DFT results

K2InCl5 (space group C2), lattice parameters set to K2InBr5 values by HSE06 → computed min. direct gap 5.035 eV
Mg2Hg2SSe3 (space group P3m1), -3% biaxial strain in the (10-10) plane by HISS (remark: without LO-TO splitting) → highest phonon wavenumber at q = 0 (without LO–TO splitting) 367 cm^-1